Al1 As1, (110) surface, 8.1 Å thick
functional: DFT-PBE
average distance from each atom to its closest neighbor: 2.458 angstrom
z_max − z_min of the slab's atomic positions: 6.570 angstrom
min. internuclear distance: 2.448 angstrom

Ca1 F2, (010) slab, roughly 8 Å in thickness, outermost F sites occupied by Cl
functional: DFT-PBE
average distance from each atom to its closest neighbor: 2.347 angstrom
thickness t measured between outermost atomic centres: 8.238 angstrom
minimum distance d_min from a substitution site to any atom in the rest of the slab: 2.578 angstrom

La3 O6 Y1 (P3m1, No. 156), (11-20) surface, 7.7 Å thick
functional: DFT-PBEsol
average distance from each atom to its closest neighbor: 2.248 angstrom
z_max − z_min of the slab's atomic positions: 6.177 angstrom
min. internuclear distance: 2.121 angstrom

B20 CoGe (P2_13, No. 198), (001) surface, 7.0 Å thick
functional: DFT-PBE
average distance from each atom to its closest neighbor: 2.360 angstrom
z_max − z_min of the slab's atomic positions: 5.526 angstrom
min. internuclear distance: 2.327 angstrom

N4 Na1 Sc1 Zn4 (P2/m, No. 10), (100) surface, 5.8 Å thick
functional: DFT-PBEsol
average distance from each atom to its closest neighbor: 2.045 angstrom
z_max − z_min of the slab's atomic positions: 4.086 angstrom
min. internuclear distance: 1.932 angstrom

AgCrSeTe (R3m), (11-20) surface, 3.8 Å film
functional: DFT (LDA)
average distance from each atom to its closest neighbor: 2.469 angstrom
z_max − z_min of the slab's atomic positions: 2.407 angstrom
min. internuclear distance: 2.374 angstrom

MnP-type NiGe, (010) surface, 7.0 Å thick
functional: DFT-PBE
average distance from each atom to its closest neighbor: 2.348 angstrom
z_max − z_min of the slab's atomic positions: 5.234 angstrom
min. internuclear distance: 2.334 angstrom

Be3 Mn1 (Pm-3m, No. 221), (111) surface, 5.6 Å thick
functional: DFT-PBEsol
average distance from each atom to its closest neighbor: 2.195 angstrom
z_max − z_min of the slab's atomic positions: 3.871 angstrom
min. internuclear distance: 2.129 angstrom

As1 Ga1 In1 P1 (P3m1, No. 156), (11-20) surface, 8.3 Å thick
functional: DFT-PBE
average distance from each atom to its closest neighbor: 2.437 angstrom
z_max − z_min of the slab's atomic positions: 6.691 angstrom
min. internuclear distance: 2.325 angstrom

L10 NiFe (P4/mmm, No. 123), (110) surface, 10.5 Å thick
functional: DFT-PBEsol
average distance from each atom to its closest neighbor: 2.444 angstrom
z_max − z_min of the slab's atomic positions: 8.706 angstrom
min. internuclear distance: 2.421 angstrom

LaYO3 (R32), (10-10) surface, 6.9 Å film
functional: DFT (r2SCAN)
average distance from each atom to its closest neighbor: 2.201 angstrom
z_max − z_min of the slab's atomic positions: 6.030 angstrom
min. internuclear distance: 2.089 angstrom

Cu1 S3 Ta1 (Pnma, No. 62), (001) surface, 11.7 Å thick
functional: DFT-PBEsol
average distance from each atom to its closest neighbor: 2.264 angstrom
z_max − z_min of the slab's atomic positions: 9.631 angstrom
min. internuclear distance: 2.244 angstrom

InAlPSb (R3m), (11-20) surface, 4.2 Å film
functional: DFT-PBEsol
average distance from each atom to its closest neighbor: 2.452 angstrom
z_max − z_min of the slab's atomic positions: 3.216 angstrom
min. internuclear distance: 2.302 angstrom

Pt2 S1 Se1 Te2 (P3m1, No. 156), (11-20) surface, 3.9 Å thick
functional: DFT-PBEsol
average distance from each atom to its closest neighbor: 2.434 angstrom
z_max − z_min of the slab's atomic positions: 2.997 angstrom
min. internuclear distance: 2.306 angstrom

CoFe (Cmmm), (100) surface, 5.6 Å film
functional: DFT-PBEsol
average distance from each atom to its closest neighbor: 2.335 angstrom
z_max − z_min of the slab's atomic positions: 4.130 angstrom
min. internuclear distance: 2.325 angstrom

AuCuIn8 (C222), (010) surface, 17.9 Å film
functional: DFT-PBE
average distance from each atom to its closest neighbor: 2.800 angstrom
z_max − z_min of the slab's atomic positions: 15.05 angstrom
min. internuclear distance: 2.783 angstrom